Simulation summary

Q: What does DFT (PBEsol) give for the (010) surface of baddeleyite-type NbNO in P21/c (7.5 Å film)?
A: The average nearest-neighbour interatomic distance is 1.950 Å, the distance between the top and bottom atomic planes of the slab is 6.477 Å and the minimum nearest-neighbour distance is 1.875 Å.

Q: What does DFT (PBE) give for the (010) surface of Na2PtO2 in Immm (9.3 Å film)?
A: The average nearest-neighbour interatomic distance is 2.150 Å, the distance between the top and bottom atomic planes of the slab is 6.917 Å and the minimum nearest-neighbour distance is 2.063 Å.

Q: What does DFT (PBEsol) give for the (1 1 0) facet of rock-salt scandium monosulphide (3.6 Å thick)?
A: The average nearest-neighbour interatomic distance is 2.439 Å, the distance between the top and bottom atomic planes of the slab is 2.218 Å and the minimum nearest-neighbour distance is 2.439 Å.

Q: What does PBE+D3(BJ) give for a 2D sheet of Nb2InScS4Se4 in No. 8 (1L)?
A: The average nearest-neighbour interatomic distance is 2.505 Å, the separation of the outermost nuclei along the surface normal is 3.148 Å, the length of lattice vector a is 7.009 Å and the length of lattice vector b is 12.94 Å.